We ran PET-OMat-S (machine-learned potential) on Mo3Cu (P2/m) (remark: without LO-TO splitting) and found that its maximum zone-center phonon frequency (no LO-TO splitting) is 226 cm^-1.